Simulation summary

Task: estimate the DFT (PBEsol) result for tetragonal TiPbO₃ in P4mm.
Answer: energy of formation -2.42 eV/atom
In experiments on it, the formation enthalpy is -1198.7 kJ/mol (macedonite, 298.15 K).

Task: estimate the DFT (PBEsol) result for trigonal Ti₂Te₃ in P-31c.
Answer: energy of formation -0.76 eV/atom